crystal	symmetry	case	functional	remark	result
LaYRuPd	F-43m	(110) surface, 4.9 Å film	HSE06	-	calculated band gap Eg 0.00 eV
cotunnite-type MnF2	-	(001) facet, slab thickness = 10.3 Å	vdW-DF2	not the ground state	valence band maximum below the vacuum level 5.86 eV
MgVI4	P2/m, monoclinic	2D form, 2 monolayers	HISS	-	calculated band gap Eg 4.47 eV
Ta3Nb3B8	P-1	-	HSE06	-	calculated band gap Eg 0.00 eV
La2Zn6Ge3	P-62m	(10-10) surface, 19.7 Å film	LDA	-	E_vac − EF 3.38 eV
ScGaAl2N4	Cmmm, orthorhombic	-	PBEsol	-	calculated widest gap in the density of states around EF 2.074 eV; calculated gap between the highest occupied and lowest unoccupied levels 2.074 eV
In2Al5GeSb6	P1	close pair	HSE06	doubtful	calculated widest gap in the density of states around EF 0.960 eV; total spin moment per cell 0.000 Bohr magnetons
WMo3S2Se6	Pm, monoclinic	neutral missing selenium atom (site 1 of 6), 24-site supercell	HSE06	-	calculated widest gap in the density of states around EF 0.715 eV; calculated gap between the highest occupied and lowest unoccupied levels 0.715 eV